Computed values

Ni2BaGe2 (Pnma) by DFT (r2SCAN) → lowest Drude plasma frequency in any crystal direction 2.00 eV, intraband plasma frequency maximised over crystal directions 2.98 eV, v_F (rms) 3.40 10⁵ m/s, bulk resistivity times mean free path, ρ_0λ 34.6 10⁻¹⁶ Ω m², ρλ along the best axis 27.4 10⁻¹⁶ Ω m², highest ρλ among the transport axes 43.1 10⁻¹⁶ Ω m²